A surface Zr atom (bonded to 6 O; 0.9 Å below the adsorbate-free surface's top heavy atom) beside reacted EtOH (split into C2H5O (on Zr) and H (on O)) on clean (001) face of ZrO₂ in the monoclinic phase (coverage 0.93 per nm²) was studied in r2SCAN ΔSCF on r2SCAN+rVV10 geometries (remark: its lab check passed, but had no case like this; the surface is metastable, as it has a lower form; its calibration, in a metal, may not carry over; other products may be lower; less sure for a transition metal in a compound), where its Zr 3d5/2 binding energy (referenced to the vacuum level of the adsorbate-free surface, calibrated to one measured line) equals 187.35 eV.